First-principles data

Formula	Symmetry	measured	Method	Bulk modulus [GPa]
tetragonal Bi2Sr4O	I4/mmm	-	r2SCAN+rVV10	43
klockmannite CuSe	P63/mmc	-	r2SCAN	73
monoclinic SnTi3O7	P21/m	-	r2SCAN	155
cubic PbZrO3	Pm-3m	PbZrO3 (orthorhombic (I), Pbam): bulk modulus = 154 GPa (Birch-Murnaghan fit with K' fixed at 4, high-pressure X-ray diffraction)	r2SCAN	171
Ba3BN3	P4/mmm	-	r2SCAN	61
monoclinic MnSiO3	C2/c	bulk modulus = 88 GPa (clinopyroxene HP-C2/c, high-pressure phase)	r2SCAN+U	80
trigonal Ge4Sb2Te7	-	-	r2SCAN+rVV10	39
tetragonal PbSe2	I4/mcm	-	r2SCAN+rVV10	53
orthorhombic TaLaON2	Fmmm	-	r2SCAN	226
orthorhombic NaScB4H16	Cmcm	-	r2SCAN	8.5
rhombohedral GeAs2Te4	R-3m	-	r2SCAN+rVV10	34
Fe3O4	Imma	Fe3O4 (Fd-3m): bulk modulus = 182 GPa	r2SCAN+U	190